Simulation summary

ωB97X-D3(BJ) gives gaseous SnH2(OMe) (name: dihydrido(methoxo)tin) a shortest central atom–ligand distance d(Sn–H) of 1.716 Å, a longest Sn(center)–H(ligand) distance of 1.727 Å, a r(Sn-O) of 1.969 Å, a H–Sn–H angle of 112 °, a minimum bond angle θ(H–Sn–O) of 103 ° and a largest H–Sn–O bond angle of 105 °. r²SCAN predicts that P on N's site in BN (F-43m) (neutral) has a diagonal element of the isotropic on-site force-constant matrix of P of 50.2 eV/Å². optB88-vdW//r²SCAN+rVV10 gives the reaction Ru(PhEt)(Et-chd·H)* + H2 → RuH(PhEt)(Et-chd·H)* + H* (with that H on an atom that held the fragment) on Cu2O(100) with 5.6 bridging OH per nm² (a model of copper's native oxide), carrying the product of O-H* + Ru(PhEt)(Et-chd) → O-Ru(PhEt)(Et-chd·H)* (1.43 nm² cell) (remark: not checked against measurements; a product has no bond to the surface, and might desorb; other bonds change too) an E(adsorbed products) − E(separated reactants) of -0.91 eV. CCSD(T)//ωB97X-D3(BJ) predicts that the gas-phase dissociative electron attachment e⁻ + Zr(SH) → Zr + SH⁻ (remark: not checked against measurements; a ground state's spin is unsure; an atom's spin-orbit lowering may be too small; the neutral has a lower form) has a 0 K thermochemical limit for the reaction of 1.06 eV. HSE06 on r²SCAN geometries gives an O atom (bonded to 3 In and 1 Zn at 2.14 to 2.22 Å) in amorphous In-Zn-O with In:Zn = 5:1 (defect-free, quenched sample 2) (remark: such values missed their lab check; a learned potential made the glass) a C_Q(¹⁷O) of 1.97 MHz. RPBE//r²SCAN+rVV10 gives the etch step *PH + HI(g) → I (on 1 P) + *PH-H (HI splitting its H-I bond) on InP(100)-(2×2), ending in P dimers with one H each (1.39 nm² cell) (remark: not checked against measurements; other bonds change too) an energy change for the same dissociation on going from isolated reactants to the most stable product identified (whose bonding need not match the equation) of -0.90 eV. r²SCAN+rVV10//rev-vdW-DF2 gives the formation of AlF* and CH3CH(CH2)CH3* from Al(CH3CH(CH2)CH3)F* on the Al3Ta(110) surface terminated by aluminum (remark: this method puts whole depositions too far uphill) a reaction energy with each species adsorbed separately of 1.03 eV. HISS gives an N vacancy near the interface of Si3N4 on the polar faces of GaN (5.1 Å into the amorphous Si3N4 from interface 1, the Ga face, (0001), of GaN against Si3N4, at a site bonded to 3 Si) (remark: one site in one model; includes a wider rearrangement of the stack; the same calculation in HSE06 missed its lab check) a Hubbard U of the defect level, U_eff, with q = 0 as the middle charge state of 0.60 eV. CCSD(T)//ωB97X-D3(BJ) predicts that the gas-phase dissociative ionization e⁻ + Ru(CO)2(CNMe) → Ru(CO)(CNMe)⁺ + CO + 2 e⁻ (CNMe: methyl isocyanide) (remark: not checked against measurements) has a 0 K thermochemical limit for the reaction of 8.37 eV. r²SCAN ΔSCF on r²SCAN+rVV10 geometries predicts that a C atom (in a molecule with no bond to the surface; bonded to H, N and C; one of 2 alike) of intact adsorbed pyrrole on amorphous Al2O3 with 7.2 OH per nm² (coverage 0.90 per nm²) (remark: not checked against measurements; one small patch, and a learned potential made the glass; the surface is metastable, as it has a lower form; a bond of the surface opens) has a core-level C 1s binding-energy shift (relative to C bonded to H, N and C in gaseous pyrrole) of -1.02 eV, an initial-state part of the C 1s shift (relative to C bonded to H, N and C in gaseous pyrrole) of -0.09 eV and a final-state (screening) part of the C 1s shift (relative to C bonded to H, N and C in gaseous pyrrole) of -0.93 eV. HSE06 on r²SCAN+rVV10 geometries predicts that C dopant on the Hf site at the 180° (010) domain wall in orthorhombic Pca2_1 Hf0.5Zr0.5O2 (with the tetragonal pattern reversed and the polar layers in register, which is locally Pbca, cations ordered in planes that alternate along c, charge 0, defect at (0, 0, 0) of the non-polar parent's cell, one defect per 53 Å² of wall, wall moving with oxygen crossing the cation plane) (remark: not checked against measurements) has an Ea for the wall step through the defect, easier direction of 2.901 eV, an energy barrier for the domain wall to step through the defect in the harder direction of 2.901 eV, an overall DW propagation barrier across the defect site (easier direction) of 2.936 eV, an overall energy barrier for the domain wall to pass the defect, harder direction of 2.941 eV and a barrier to domain-wall motion in the defect-free reference, same wall area of 0.849 eV. GGA-PBEsol gives ZrVP (Pnma) (r2SCAN structure, axes b < a < c) a ρ₀λ product along a (constant mean free path approximation) of 17.4 ×10⁻¹⁶ Ω m², a product of bulk resistivity and electron mean free path for current along b, with constant mean free path of 22.7 ×10⁻¹⁶ Ω m², a ρλ along the c axis at constant λ of 19.4 ×10⁻¹⁶ Ω m² and a resistivity scaling figure of merit ρλ (constant-λ approximation, from orientation-averaged σ) of 19.6 ×10⁻¹⁶ Ω m². RPBE//r²SCAN+rVV10 predicts that the etch step (*O)2Si(OH)2 + HF(g) → (*O)SiF(OH)2 + *OH (HF breaking the Si-O back bond; once the site has reacted with 1 H2O) on noncrystalline SiO2 surface with 4.1 OH per 100 Å² (at the Si that starts bonded to O at 1.61, O at 1.63, O at 1.63 and O at 1.63 Å, whose 1.63 Å bond breaks, 1.45 nm² cell) (remark: not checked against measurements; one patch of a glass that a learned potential made; one site of one small amorphous model; the surface is metastable, as it has a lower form) has an initial-state adsorption energy Ead (negative for binding) of -0.27 eV, an energy change on forming the product from the separated reactants of -0.32 eV and a product energy relative to the separated reactants at the best site found of -0.36 eV. GGA-PBEsol gives wurtzite AlN with Ca on 16.7% of the cation sites and Ti on 16.7% of the cation sites ((0001) film at +2% biaxial strain, one quasi-random Al32Ca8Ti8N48 cell) (remark: the same calculation in r2SCAN+rVV10 missed its lab check) an ε∞,⊥ of 5.71 and an ion-clamped dielectric constant parallel to c of 5.98. transition-state theory on ωB97M-V//PBE0-D3(BJ) predicts that the gas-phase reaction Mg(OEt)2 → MgH(OEt) + MeCHO (remark: not checked against measurements; the saddle lies below the separated products) has a log10(k∞/s⁻¹) at 200 °C of -1.1, a log10(k∞/s⁻¹) at 300 °C of 1.5 and a log10(k∞/s⁻¹) at 400 °C of 3.4. rev-vdW-DF2 on r²SCAN+rVV10 geometries predicts that Ag on pristine free-standing 1L h-BN (single atom) (remark: the same calculation in r2SCAN+rVV10 missed its lab check) has a binding energy at the most stable site, relative to the free atom (positive = bound) of 0.18 eV and a relative energy of the permeation transition state (reference: isolated atom) of 8.38 eV.